amorphous Al2O3 with 7.2 F per nm², Al atom (in C2H6Al; bonded to 2 C, and to 2 F of the surface) of reacted AlMe3 (split into C2H6Al (on F) and CH3 (on Al)), coverage 0.90 per nm² by r2SCAN on r2SCAN+rVV10 geometries (remark: one small patch, and a learned potential made the glass; the surface is metastable, as it has a lower form; other products may be lower) → atoms-in-molecules (AIM) charge on Al in the ground state 2.36 e, atoms-in-molecules (AIM) charge on Al with the core vacancy present and its charge counted 2.56 e, Bader electrons gained by the adsorbate upon core-hole creation (overestimates the charge transfer) 0.15